Computed values

Ag2AuTlTiTe4 (space group P-42m) by MACE-MPA-0 (machine-learned potential) => ΔH$_{f}$ -0.30 eV/atom
SnO$_{2}$ (space group Ibam, orthorhombic) by HSE06 hybrid DFT (remark: doubtful: it includes the strain energy of another functional's geometry) => ΔH$_{f}$ -1.38 eV/atom [expt.: SnO2 (tetragonal, P42/mnm): formation enthalpy -580.7 kJ/mol (298 K)]
Mg$_{6}$IrRh$_{2}$ (space group P$\bar{3}$m1, trigonal) by PET-OMAD-S (machine-learned potential) => ΔH$_{f}$ -0.28 eV/atom
NiAg$_{3}$ (space group Pmmm, orthorhombic) by HSE06 hybrid DFT => ΔH$_{f}$ 0.22 eV/atom
Cs$_{2}$PbF$_{2}$Cl$_{2}$ (space group I4/mmm, tetragonal) by SevenNet-l3i5 (machine-learned potential) => ΔH$_{f}$ -2.19 eV/atom
TaMo2Cu6Al3 (space group Cmmm) by MACE-MPA-0 (machine-learned potential) => ΔH$_{f}$ -0.07 eV/atom
InB$_{3}$N$_{2}$Sb$_{2}$ (space group P$\bar{4}$m2, tetragonal) by AM05 (remark: doubtful: it includes the strain energy of another functional's geometry) => ΔH$_{f}$ 0.57 eV/atom
TiNb6Ga (space group Amm2) by r2SCAN+SOC => ΔH$_{f}$ -0.11 eV/atom
PbMgSSe (space group R3m, rhombohedral) by PET-MAD-S 1.6 (machine-learned potential) => ΔH$_{f}$ -1.09 eV/atom
Ti6RuAlC4 (space group P-6m2) by HSE06 hybrid DFT (remark: doubtful: it includes the strain energy of another functional's geometry) => ΔH$_{f}$ -0.89 eV/atom
CuScSe$_{2}$ (space group P4/mmm, tetragonal) by r2SCAN meta-GGA => ΔH$_{f}$ -1.11 eV/atom
LaLu$_{3}$S$_{4}$F$_{4}$ (space group Imm2, orthorhombic) by DFT-LDA (remark: doubtful: it includes the strain energy of another functional's geometry) => ΔH$_{f}$ -3.09 eV/atom
NaLi$_{2}$Ta$_{3}$O$_{6}$ (space group Cm, monoclinic) by GAM => ΔH$_{f}$ -1.81 eV/atom
LaIr (space group R$\bar{3}$m, rhombohedral) by DFT-LDA (remark: doubtful: it includes the strain energy of another functional's geometry) => ΔH$_{f}$ -0.41 eV/atom
In$_{3}$Ga$_{3}$As$_{4}$Sb$_{2}$ (space group P3m1, trigonal) by DFT (PBEsol) => ΔH$_{f}$ -0.15 eV/atom
BaNi$_{2}$Si$_{2}$O$_{7}$ (space group I4/mmm, tetragonal) by DFT (PBEsol) (remark: not the ground state) => ΔH$_{f}$ -1.91 eV/atom
K$_{3}$In$_{2}$Cl$_{5}$ (space group I4/mmm, tetragonal) by TPSS (remark: doubtful: it includes the strain energy of another functional's geometry) => ΔH$_{f}$ -1.50 eV/atom
Ag$_{4}$CaAs$_{2}$ (space group R$\bar{3}$m, rhombohedral) by HSE06 hybrid DFT => ΔH$_{f}$ -0.36 eV/atom
Mn$_{3}$FeAl$_{4}$ (space group P4/mmm, tetragonal) by DFT-LDA (remark: doubtful: it includes the strain energy of another functional's geometry) => ΔH$_{f}$ -0.24 eV/atom
Cs$_{2}$HfF$_{6}$ (space group P$\bar{3}$m1, trigonal) by HSE06 hybrid DFT (remark: doubtful: it includes the strain energy of another functional's geometry) => ΔH$_{f}$ -3.58 eV/atom
HfCo5 (space group Cmmm) by HSE06 hybrid DFT (remark: doubtful: the cell isn't fully relaxed) => ΔH$_{f}$ -0.16 eV/atom
CdGaAsSe (space group R3m, rhombohedral) by mBEEF => ΔH$_{f}$ -0.50 eV/atom
BaCa$_{2}$I$_{6}$ (space group P$\bar{3}$1m, trigonal) by PET-MAD-S 1.6 (machine-learned potential) => ΔH$_{f}$ -2.07 eV/atom
Sc$_{4}$GaN$_{5}$ (space group Immm, orthorhombic) by DFT (PBEsol) => ΔH$_{f}$ -1.67 eV/atom
Mg2Y2AgAu3 (space group I4mm) by DFT (PBEsol) => ΔH$_{f}$ -0.62 eV/atom
PtCuAl$_{4}$ (space group R$\bar{3}$m, rhombohedral) by r2SCAN meta-GGA => ΔH$_{f}$ -0.59 eV/atom
W$_{3}$TiN$_{4}$ (space group Pm, monoclinic) by r2SCAN+SOC => ΔH$_{f}$ -0.52 eV/atom
SiGe5P8 (space group Cc) by DFT (PBEsol) => ΔH$_{f}$ 0.12 eV/atom
Au$_{2}$SiS$_{3}$ (space group Cmc2$_{1}$, orthorhombic) by MACE-MPA-0 (machine-learned potential) => ΔH$_{f}$ -0.32 eV/atom
MnAu$_{2}$Ga (space group Fm$\bar{3}$m, cubic) by rSCAN (remark: doubtful: it includes the strain energy of another functional's geometry) => ΔH$_{f}$ -0.23 eV/atom
Al$_{3}$GaPAs$_{2}$Sb (space group P1, triclinic) by DFT (PBEsol) => ΔH$_{f}$ -0.34 eV/atom
Ba$_{3}$In$_{4}$O$_{9}$ (space group R3, rhombohedral) by r2SCAN+D3(BJ)-ATM (remark: doubtful: it includes the strain energy of another functional's geometry) => ΔH$_{f}$ -2.28 eV/atom